First-principles data

HSE12s gives tetragonal CaAg5Ga (space group I-4m2, No. 119) a density of states within about 0.2 eV of the Fermi energy of 0.304 states/eV per atom.

GGA-PBEsol predicts that trigonal CdZn2O3 (space group P3m1, No. 156) (remark: without LO-TO splitting) has a top zone-centre optical mode of 562 cm⁻¹.